{"compound": "Sr2CuInO3S", "space_group": "P4/nmm", "method": "DFT-r2SCAN", "elastic stiffness C11 [GPa]": 146, "elastic stiffness C12 [GPa]": 99.5, "elastic stiffness C13 [GPa]": 60.5, "elastic stiffness C33 [GPa]": 122, "elastic stiffness C44 [GPa]": 44.4, "elastic stiffness C66 [GPa]": 49.9}